| Compound | Symmetry | lab value | Method | Result |
|---|---|---|---|---|
| orthorhombic Mg7AlSbTe7 | No. 25 | - | r2SCAN+rVV10 | density 3.83 g/cm³; energy above competing phases 30 meV/atom; cohesive energy 3.20 eV/atom |
| tetragonal HfNbSi2SbSe | No. 129 | - | r2SCAN meta-GGA | density 8.03 g/cm³; cohesive energy 5.30 eV/atom; states at Fermi level 0.16 per eV per atom |
| BaLaAlTiO6 | P4mm | - | r2SCAN meta-GGA | density 6.26 g/cm³; energy above competing phases 32 meV/atom; cohesive energy 6.60 eV/atom |
| orthorhombic sodium tantalate | No. 62 | density 7.127 g/cm³ (single crystal) | r2SCAN meta-GGA | density 7.15 g/cm³; energy above competing phases -56 meV/atom; cohesive energy 6.41 eV/atom |
| Mg6Hf13N19 | R-3 | - | r2SCAN meta-GGA | density 10.57 g/cm³; energy above competing phases 37 meV/atom; cohesive energy 6.59 eV/atom; states at Fermi level 0.17 per eV per atom |
| triclinic TlBi4V5W4O32 | No. 1 | - | r2SCAN+rVV10 | density 7.27 g/cm³; energy above competing phases 39 meV/atom; cohesive energy 5.67 eV/atom |
| β-MnTe2O5 | - | - | r2SCAN+U | density 5.22 g/cm³; energy above competing phases 13 meV/atom |
| tetragonal Ca2ZrO2 | No. 129 | - | r2SCAN meta-GGA | density 4.23 g/cm³; energy above competing phases 117 meV/atom; cohesive energy 5.57 eV/atom; states at Fermi level 0.35 per eV per atom |
| Mg3Hg2Be5F20 | I41/amd | - | r2SCAN meta-GGA | density 4.56 g/cm³; energy above competing phases 68 meV/atom; cohesive energy 4.58 eV/atom |
| LaCo9Si4 | I4/mcm | - | r2SCAN meta-GGA | density 7.49 g/cm³; energy above competing phases -15 meV/atom; cohesive energy 5.04 eV/atom; states at Fermi level 0.39 per eV per atom |
| orthorhombic GaVI2Cl | No. 63 | - | r2SCAN+rVV10 | density 4.75 g/cm³; energy above competing phases 112 meV/atom; cohesive energy 3.24 eV/atom |
| orthorhombic Zn4Ta2O9 | No. 60 | - | r2SCAN meta-GGA | density 7.72 g/cm³; energy above competing phases 34 meV/atom; cohesive energy 5.46 eV/atom |
| trigonal Pt2Ga3 | No. 164 | - | r2SCAN meta-GGA | density 12.17 g/cm³; energy above competing phases 20 meV/atom; cohesive energy 4.62 eV/atom; states at Fermi level 0.25 per eV per atom |
| CuZn2GaTe4 | I-42m | - | r2SCAN+rVV10 | density 5.83 g/cm³; energy above competing phases 5 meV/atom; cohesive energy 2.97 eV/atom |
| delta-AuSn | P63/mmc | density 11700 kg/m³ (δ) | r2SCAN meta-GGA | density 11.39 g/cm³; energy above competing phases -33 meV/atom; cohesive energy 3.47 eV/atom; states at Fermi level 0.32 per eV per atom |
| orthorhombic Cs2PtTe2 | No. 65 | - | r2SCAN+rVV10 | density 6.33 g/cm³; cohesive energy 3.50 eV/atom |
| X1-Tb2SiO5 | - | - | HSE06 hybrid DFT | density 7.01 g/cm³; energy above competing phases 17 meV/atom |
| purple plague (AuAl2) | No. 225 | density 7.71 g/cm³ (fcc, X-ray density from lattice constant) | revTPSS | density 7.70 g/cm³; states at Fermi level 0.30 per eV per atom |
| orthorhombic Rb3ScAs2 | No. 72 | - | r2SCAN meta-GGA | density 3.36 g/cm³; energy above competing phases -50 meV/atom; cohesive energy 2.85 eV/atom |
| monoclinic GdNiO2 | No. 12 | - | r2SCAN+U | density 6.41 g/cm³; energy above competing phases 297 meV/atom |
| tetragonal Cu24As7S32At | No. 111 | - | r2SCANh | density 4.63 g/cm³; energy above competing phases 42 meV/atom |
| Sc7V9O24 | P1 | - | r2SCAN+U | density 4.35 g/cm³; energy above competing phases 13 meV/atom |
| Cu3Si2 | R-3m | - | r2SCAN meta-GGA | density 6.72 g/cm³; energy above competing phases 187 meV/atom; cohesive energy 4.08 eV/atom; states at Fermi level 0.26 per eV per atom |
| trigonal Sb2As2Te3 | No. 164 | - | r2SCAN+rVV10 | density 6.06 g/cm³; cohesive energy 2.72 eV/atom; states at Fermi level 0.008 per eV per atom |
| orthorhombic SrCuIn | No. 62 | - | r2SCAN meta-GGA | density 5.99 g/cm³; energy above competing phases 66 meV/atom; cohesive energy 3.01 eV/atom; states at Fermi level 0.34 per eV per atom |
| tetragonal Zr2Ge2PS | No. 99 | - | r2SCAN meta-GGA | density 6.02 g/cm³; energy above competing phases 91 meV/atom; cohesive energy 5.33 eV/atom; states at Fermi level 0.20 per eV per atom |
| tetragonal Ni2CuZn2Si | No. 123 | - | r2SCAN meta-GGA | density 8.09 g/cm³; energy above competing phases 29 meV/atom; cohesive energy 3.77 eV/atom; states at Fermi level 0.33 per eV per atom |
| TiSi2N4 | P63/mmc | - | r2SCAN meta-GGA | density 3.63 g/cm³; energy above competing phases 175 meV/atom; cohesive energy 5.99 eV/atom |
| Ti2ZnN | Cmcm | - | r2SCAN meta-GGA | density 5.77 g/cm³; energy above competing phases -8 meV/atom; cohesive energy 5.08 eV/atom; states at Fermi level 0.52 per eV per atom |
| trigonal GeS (germanium monosulfide) | No. 156 | GeS (Pnma): cohesive energy 3.71 eV per atom (heats of formation); GeS (amorphous): density 3.31 g/cm³ (freshly precipitated powder) | r2SCAN+rVV10 | density 3.85 g/cm³; energy above competing phases 87 meV/atom; cohesive energy 3.78 eV/atom |
| rhombohedral MnFe3N4 | No. 160 | - | r2SCAN meta-GGA | density 5.32 g/cm³; cohesive energy 4.77 eV/atom; states at Fermi level 0.266 per eV per atom |
| trigonal La8(CN2)3N6 | No. 162 | - | HSE06 hybrid DFT | density 5.18 g/cm³; energy above competing phases 29 meV/atom |